Al replacing Zr near the interface of an amorphous ZrO2 layer on amorphous Al2O3, 0.7 Å deep in the a-ZrO2 layer measured from interface 1, bonded to 7 O; HSE06 (remark: one site in one model); total spin magnetization in charge state -1: 0.00 μB; distance from the Al atom to its nearest bonded neighbor, O, in the -1 charge state: 1.782 Å; intrinsic atomic orbital (IAO) partial charge of Al in charge state -1: 1.24 e
a Si vacancy with added H near the interface of amorphous SiO2 on amorphous InGaZnO4, 1.8 Å into the amorphous SiO2 from interface 1; HSE06 (remark: one site in one model; the passivant doesn't stay bonded at the defect; its depth differs with its charge); total spin magnetization in charge state +3: 2 μB; distance from the H atom to its nearest bonded neighbor, O, in the +3 charge state: 0.995 Å; intrinsic atomic orbital (IAO) partial charge of H in charge state +3: 0.36 e; max. Hirshfeld spin per atom (O, q = +3): 1.00 μB